Simulation summary

Task: estimate the HSE06 ΔSCF result for an O atom (bonded to 1 Si at 1.62 Å and 1 Sn at 1.95 Å with an angle of 131°; 0.6 Å into the amorphous SiO2 from the interface) in a stack of amorphous SiO2 on rutile SnO2(101) (remark: atoms' shifts narrowly missed their lab check; one small model of the interface; includes this model's interface dipole).
Answer: core-level O 1s binding-energy shift (relative to the mean line inside the rutile SnO2) -0.24 eV

Q: What does r²SCAN give for an O atom (bonded to 4 In; 3.81 Å from the defect) at an O vacancy holding one H (charge +1; as H on metal; the missing O was bonded to 4 In; nearest metals In at 2.1 Å, In at 2.2 Å, In at 2.3 Å, In at 2.6 Å and In at 3.5 Å) in In-Ga-Zn oxide (amorphous, 10:1:1 metal atomic ratio) (remark: such values missed their lab check; a learned potential made the glass)?
A: The C_Q (e²qQ/h) of ¹⁷O is 2.95 MHz and the asymmetry ηQ of the quadrupole coupling tensor is 0.32.

Task: estimate the r²SCAN result for an O atom (bonded to 1 In and 2 Ga; 3.45 Å from the defect) at interstitial H (charge +1; as a hydroxyl; nearest metals Zn at 2.5 Å, Zn at 2.5 Å, Zn at 2.5 Å, Ga at 3.2 Å and Ga at 3.2 Å) in In-Ga-Zn oxide (amorphous, 1:2:1 metal atomic ratio) (remark: such values missed their lab check; a learned potential made the glass).
Answer: C_Q (e²qQ/h) of ¹⁷O 6.43 MHz and asymmetry ηQ of the quadrupole coupling tensor 0.31

Task: estimate the DD-r²SCAN result for a zinc-on-gallium antisite defect paired with a zinc-on-gallium antisite defect in monoclinic InGaZnO4 (IGZO) in P2/m, monoclinic (no cation disorder, lowest-energy defect geometry at each charge) (remark: the supercell may bias an open shell's anisotropy; not checked against measurements).
Answer: P_min (q = +1, EF at VBM), lowest principal value of the elastic dipole tensor Pij (P > 0 for expansion) 10.7 eV, intermediate principal value of the elastic dipole tensor (positive = expansive) for charge state +1, Fermi level at the VBM 12.9 eV and largest principal elastic dipole component, q = +1, Fermi level referenced to and set at the VBM (positive sign for lattice dilation) 15.1 eV

Task: estimate the harmonic transition-state theory on RPBE//rev-vdW-DF2 result for the reaction Rh(acac)(CO)2* → Rh(acac)(CO)* + CO* on Rh(111) precovered with 23.5 B per nm² (1.57 nm² cell, acac: acetylacetonate) (remark: the surface itself rearranges; the layer has a lower arrangement that the search missed; the search may have missed a lower arrangement of the layer; only an estimate, as no saddle converged; may be too fast, as any rise to the separated fragments isn't counted).
Answer: log10 of the forward rate coefficient in s⁻¹ at 200 °C 4.3, log10 of the forward rate coefficient in s⁻¹ at 300 °C 5.9 and log10 of the forward rate coefficient in s⁻¹ at 400 °C 7.1

Task: estimate the DD-PBE0 result for V_O defect in amorphous Ga-Zn oxide, Ga/Zn = 1/5 (simulation cell of 150 atoms, sample ID 3, Fermi level at the conduction band bottom, energies vs. ½O2) (remark: a learned potential made the glass; not checked against measurements).
Answer: defect formation energy at the lowest-energy site, q = +2 4.02 eV and defect formation energy at the lowest-energy site, q = 0 2.54 eV

Task: estimate the r²SCAN result for a Ga atom (bonded to 4 O; to 5 O without the defect; 2.10 Å from the defect) at an O vacancy holding one H (charge +1; as H on metal; the missing O was bonded to 3 In and 1 Ga; nearest metals In at 2.1 Å, Ga at 2.1 Å, In at 2.4 Å, In at 2.6 Å and In at 3.3 Å) in amorphous In-Ga mixed oxide with a molar In-to-Ga ratio of 2:1 (remark: such values missed their lab check; a learned potential made the glass).
Answer: ⁷¹Ga quadrupole coupling C_Q (eQV_zz/h) 22.3 MHz and asymmetry ηQ of the quadrupole coupling tensor 0.37

Q: What does PW6B95-D3(BJ)//ωB97X-D3(BJ) give for the entrance-channel complex of the protolysis TiCl4(g) + (CH3)3CNH2(g) → Ti((CH3)3CNH)Cl3(g) + HCl(g) (multiplicity: singlet) (remark: not checked against measurements)?
A: The ΔH_298 with respect to the isolated reactants is -66.7 kJ/mol.

Task: estimate the GGA-PBEsol result for the band of the Mo-N stretch of N bonded to Mo and Si (mixed with the twist of NH2 bonded to two Si; Si-N stretch of N bonded to Mo and Si; one mode per cell) at the reacting site before the step N-MoF5* + NH3 → N-MoF4(NH2)* + HF (earlier: MoF6 binds at N-H and loses F as HF; one surface proton had also moved) on β-Si3N4(0001) with 6.0 NH2/nm² and 6.0 NH/nm² (cell covering 1.5 square nanometres) (remark: not checked against measurements).
Answer: infrared band strength per cell for out-of-plane polarisation 210 km/mol

Q: What does DD-PBE0 on HSE06 geometries give for a gallium vacancy paired with substitutional oxygen on the nitrogen site in wurtzite gallium nitride (charge 0, spin 1, about Cs symmetry, nucleus: Ga with 4 N at 1.92 to 1.95 Å, 1.92 Å from the atom with the most spin, mean of 2 alike, the lower in isotropic coupling's size of 2 such) (remark: the ground state is unsure)?
A: The ⁶⁹Ga quadrupolar coupling constant CQ is 10.7 MHz and the atomic spin population (Voronoi partitioning) is -0.004 electrons.

Q: What does optB88-vdW//rev-vdW-DF2 give for CCHC on Ru(0001) with 3.9 preadsorbed CO per nm² (1.02 nm² of surface per periodic cell) (remark: the same calculation in rev-vdW-DF2 missed its lab check on clean surfaces)?
A: The formation energy w.r.t. CH4(g) + H2(g) is 3.50 eV and the change in adsorption energy relative to the clean surface (positive = weaker binding) is 0.08 eV.

Task: estimate the GGA-PBEsol result for the step edge parallel to [1-10] between (110) terraces of WSi2 (tungsten disilicide) (C11b structure, unreconstructed, one layer high, from the vicinal (3 3 -2) surface with terraces 11.7 Å wide, lowest-energy edge termination in PBEsol at midway chemical potentials, whose least coordinated atom is Si with 5 neighbours, with 1 more Si atom per period than the crystal and its terraces would have, mean over the Si atoms with 8 neighbours within 3.13 Å).
Answer: displacement u⊥ from the bulk lattice site (normal to the vicinal plane, positive outwards) 0.04 Å and mean signed deviation of bond lengths from their bulk values 0.4 %

Q: What does HSE give for a Si atom (bonded to 1 O at 1.65 Å and 3 Si at 2.32 to 2.36 Å; 3.7 Å from the defect's centre; 2.5 Å into the Si from the interface) at an N vacancy (charge 0; spin moment 1 μB; 1.0 Å into the amorphous Si4O5N2 from the interface) in a stack of Si4O5N2-covered Si(001) (remark: one small model of the interface; atoms move off their sites)?
A: The silicon partial atomic charge (IAO scheme, ground state) is 0.52 e.

Task: estimate the ωB97M-V without VV10//ωB97X-D3(BJ) result for gaseous MoOCl(OiPr) (name: chloro(isopropoxo)oxomolybdenum).
Answer: dipole moment 4.07 D

Task: estimate the scalar-relativistic MP2 result for a neutral Mg atom interacting with a neutral La atom in vacuum (for the lowest-energy unrestricted determinant found) (remark: unlike r2SCAN's).
Answer: twice the total spin projection (2S_z) at 0.7 Å 3 and twice the total spin projection (2S_z) at 1.6 Å 1

Task: estimate the HSE06 on r²SCAN geometries result for an In atom (neighbours O at 2.11, 2.12, 2.16, 2.19, 2.19 and 2.32 Å; nearest metal Zn at 2.97 Å; 3.42 Å from the defect) at interstitial H (charge 0; as H on metal; nearest metals Zn at 1.7 Å, In at 2.1 Å, Zn at 3.0 Å, Zn at 3.3 Å and In at 3.4 Å) in amorphous In-Zn mixed oxide with a molar In-to-Zn ratio of 2:1 (remark: a learned potential made the glass; the structure isn't a minimum in HSE06; this form is never the stable one in HSE06).
Answer: local s spin magnetization inside the PAW sphere -0.001 electrons, α minus β p-electron population in the atom's PAW sphere -0.001 electrons and spin-up minus spin-down d occupation in the atom's PAW sphere 0.000 electrons

Task: estimate the RPBE//rev-vdW-DF2 result for TaBr3* + NH* formation from Ta(NH)Br3* on the (10-11) plane of ε-TaN with a terminating N layer (remark: this method puts whole depositions too far uphill).
Answer: reaction energy at infinite separation of the adsorbed species -0.19 eV

Task: estimate the HSE06 ΔSCF on r²SCAN+rVV10 geometries result for a Si atom (in a molecule with no bond to the surface; bonded to 3 O and C) of intact adsorbed Si(nPr)(OMe)3 on OH-terminated amorphous SiO2 (4.1 OH nm⁻²) (at a coverage of 0.69/nm²) (remark: its lab check passed, but had no case like this; one small patch, and a learned potential made the glass; the surface is metastable, as it has a lower form).
Answer: Si 2p3/2 XPS binding energy referred to the vacuum level of the surface before adsorption and calibrated to a single measured peak 107.50 eV and XPS chemical shift of Si 2p3/2 from the substrate component -1.42 eV

Task: estimate the r²SCAN result for an O atom (bonded to 3 Ga; 3.54 Å from the defect) at an O vacancy (charge +2; the missing O was bonded to 3 Ga; nearest metals Ga at 2.0 Å, Ga at 2.1 Å, Ga at 2.7 Å, Ga at 3.0 Å and Ga at 3.0 Å) in amorphous Ga2O3 (a-Ga2O3) (remark: not checked against measurements; a learned potential made the glass; without the cell's charged background, about 0.2 eV higher per unit of positive charge; with the core hole its sign may differ).
Answer: initial-state O 1s core-level binding energy shift relative to the O average in the defect-free film -0.52 eV and ΔEB(O 1s, initial state) with respect to the same site in the defect-free cell 0.01 eV

Task: estimate the HSE result for polar o-Hf0.5Zr0.5O2 with 12.5% of the cations replaced by Er and 3.12% of the O sites left vacant as compensation (no applied stress, one SQS realization with cell contents Hf14Zr14Er4O62) (remark: not checked against measurements).
Answer: Hill-averaged bulk modulus 201 GPa and Hill-averaged shear modulus 90 GPa

Q: What does r²SCAN molecular dynamics give for the recoil ejection of C from the surface of bare (100)-oriented TaC surface (outermost surface C, 5-fold coordinated to Ta, one run after a 9.255 eV kick straight out along the normal, lateral cell area 0.79 nm², 0 K)?
A: The vertical rise Δz of C at 51.16 fs is 3.55 Å and the vertical rise Δz of C at 66.25 fs is 4.08 Å.

Task: estimate the r²SCAN result for polar orthorhombic (Pca21) Hf0.5Zr0.5O2 with Al on 12.5% of the cation sites, Ti on 6.25% of the cation sites and compensating vacancies on 3.12% of the O sites (stress-free, one quasi-random Hf13Zr13Al4Ti2O62 cell) (remark: not checked against measurements; the polar phase is strongly distorted; a more distorted form of the stress-free polar phase is lower).
Answer: average high-frequency dielectric constant ε∞ 4.67

Q: What does r²SCAN-D4//ωB97X-D3(BJ) give for dissociative ionization of gas-phase GaH3(C2H4) by electron impact to give GaH2(C2H4)⁺ + H + 2e⁻ (remark: not checked against measurements)?
A: The 0 K thermochemical threshold energy is 9.54 eV.

Q: What does r²SCAN give for an O atom (bonded to 4 Zn at 1.93 to 2.05 Å) in In-Ga-Zn oxide (amorphous, 1:3:2 metal atomic ratio) (undefected host, quenched structure no. 2) (remark: such values missed their lab check; a learned potential made the glass)?
A: The C_Q (e²qQ/h) of ¹⁷O is -1.98 MHz and the asymmetry ηQ of the quadrupole coupling tensor is 0.43.